First-principles data

## amorphous oxide of In and Ga in the atomic ratio 1:2, O atom (bonded to 1 In and 2 Ga; to 2 In and 1 Ga without the defect; 1.89 Å from the defect) at an O vacancy (charge 0; the missing O was bonded to 3 Ga; nearest metals Ga at 1.5 Å, Ga at 1.6 Å, Ga at 2.6 Å, In at 3.1 Å and Ga at 3.4 Å)
r2SCAN results
remark: such values missed their lab check; a learned potential made the glass
C_Q (e²qQ/h) of ¹⁷O: 5.44 MHz
η$_{Q}$: 0.62

## a-InGaZnO (In:Ga:Zn = 1:4:1), O atom (bonded to 1 In and 2 Ga; 2.60 Å from the defect) at an O vacancy holding one H (charge -1; as H on metal; the missing O was bonded to 2 Ga and 1 Zn; nearest metals Zn at 1.6 Å, Ga at 1.7 Å, Ga at 1.9 Å, Ga at 3.2 Å and Ga at 3.2 Å)
r2SCAN results
remark: such values missed their lab check; a learned potential made the glass; metals trap two of the electrons, and in HSE06 such forms are almost never as stable as charge +1
C_Q (e²qQ/h) of ¹⁷O: 2.84 MHz
η$_{Q}$: 0.84

## amorphous oxide of Ga and Zn in the atomic ratio 5:1, O atom (bonded to 3 Ga; 3.29 Å from the defect) at an O vacancy holding one H (charge +1; as H on metal; the missing O was bonded to 3 Ga; nearest metals Ga at 1.8 Å, Ga at 2.1 Å, Ga at 2.9 Å, Ga at 3.1 Å and Ga at 3.7 Å)
r2SCAN results
remark: such values missed their lab check; a learned potential made the glass; includes a lasting rearrangement of the glass
C_Q (e²qQ/h) of ¹⁷O: 6.19 MHz
η$_{Q}$: 0.28

## a-InGaZnO (In:Ga:Zn = 1:3:2), O atom (bonded to 1 Ga and 3 Zn; 2.91 Å from the defect) at an O vacancy holding two H (charge 0; as two H on metals; the missing O was bonded to 1 Ga and 3 Zn; nearest metals Zn at 1.7 Å, Zn at 2.0 Å, Ga at 2.3 Å, Zn at 2.9 Å and Ga at 3.2 Å)
HSE06 on r2SCAN geometries results
remark: such values missed their lab check; a learned potential made the glass; the sign means little, as η is near 1
C_Q (e²qQ/h) of ¹⁷O: 2.90 MHz

## amorphous oxide of Ga and Zn in the atomic ratio 2:1, O atom (bonded to 3 Ga at 1.85 to 2.10 Å), melt-quench model no. 5, without defects
r2SCAN with semicore states results
remark: such values missed their lab check; a learned potential made the glass
C_Q (e²qQ/h) of ¹⁷O: 5.37 MHz

## amorphous In-Ga oxide (In:Ga = 2:1), O atom (bonded to 2 In and 1 Ga at 1.83 to 2.33 Å), defect-free, quenched sample 7
LAK on r2SCAN geometries results
remark: such values missed their lab check; a learned potential made the glass
C_Q (e²qQ/h) of ¹⁷O: -3.00 MHz

## amorphous In-Ga-Zn oxide (In:Ga:Zn = 4:2:3), O atom (bonded to 4 In; 2.92 Å from the defect) at an O vacancy (charge +2; the missing O was bonded to 1 In, 1 Ga and 1 Zn; nearest metals In at 2.3 Å, Zn at 2.7 Å, Zn at 2.7 Å, Ga at 3.2 Å and Ga at 3.4 Å)
HSE06 on r2SCAN geometries results
remark: such values missed their lab check; a learned potential made the glass; includes a lasting rearrangement of the glass
C_Q (e²qQ/h) of ¹⁷O: 3.05 MHz

## amorphous oxide of In and Zn in the atomic ratio 5:1, O atom (bonded to 3 In; to 4 In without the defect; 3.89 Å from the defect) at interstitial H (charge +1; as a hydroxyl; nearest metals Zn at 2.4 Å, In at 2.6 Å, In at 2.7 Å, In at 2.8 Å and Zn at 2.8 Å)
HSE06 on r2SCAN geometries results
remark: such values missed their lab check; a learned potential made the glass
C_Q (e²qQ/h) of ¹⁷O: 3.61 MHz